Calculated properties

At the GFN1-xTB (tight binding) level, Ti [Fm-3m] shows an energy relative to the hcp structure of -11.79 meV/atom.